Calculated properties

crystal & functional & calculated widest gap near the Fermi level [eV] & calculated gap between filled and empty levels [eV] \\
\hline
half-Heusler yttrium platinum bismuthide & B3LYP & 0.488 & 0.488 \\